Formula & Symmetry & Functional & Energy of formation [eV per atom] \\
\hline
monoclinic Li$_2$CuGaAl$_2$Ge$_6$N$_{12}$ & Pc, No. 7 & r2SCAN & -0.57 \\
hexagonal KNbO$_2$ (potassium niobium oxide) & P6$_3$/mmc, No. 194 & r2SCAN & -2.28 \\
monoclinic NbReO$_6$ (niobium rhenium oxide) & P2$_1$/m, No. 11 & r2SCAN+rVV10 & -2.21 \\
monoclinic Ba$_2$AgO$_3$ (barium silver oxide) & C2/m, No. 12 & r2SCAN+rVV10 & -2.07 \\
triclinic Cs$_4$Sb$_4$TeS$_7$ & P$\bar{1}$, No. 2 & r2SCAN+rVV10 & -0.85 \\
Rb2HfSI4 & P4/mmm & r2SCAN+rVV10 & -1.50 \\
hexagonal magnesium tellurite & P6$_3$22, No. 182 & r2SCAN+rVV10 & -1.94 \\
orthorhombic ThZr$_2$N$_4$ (thorium zirconium nitride) & Pnma, No. 62 & HSE06 & -1.69 \\
monoclinic Fe$_{10}$Si$_3$Te$_3$ & P2$_1$/m, No. 11 & r2SCAN & 0.01 \\
PbIn4Te3 & I4/mcm & r2SCAN+rVV10 & -0.27 \\
Pt4Al & I4/m & r2SCAN & -0.48 \\
rhombohedral Sm$_3$AlO$_6$ (samarium aluminum oxide) & R$\bar{3}$, No. 148 & r2SCAN+rVV10 & -3.62 \\
monoclinic PbTa$_2$O$_7$ (lead tantalum oxide) & C2/c, No. 15 & r2SCAN & -2.45 \\
KSr2NClF & P3m1 & HSEsol & -1.97 \\
AcB6 & Pm-3m & revTPSS & -0.58 \\
hexagonal NaHf$_2$N$_3$ (sodium hafnium nitride) & P6$_3$/mmc, No. 194 & r2SCAN & -1.57 \\